DFT results

amorphous InGaZnO4 of low density (5.24 g/cm³), O atom (bonded to 1 Ga and 2 Zn at 1.86 to 1.95 Å), defect-free, quenched sample 2
functional: HSE06 on r²SCAN geometries
remark: such values missed their lab check; a learned potential made the glass
¹⁷O C_Q: -3.53 MHz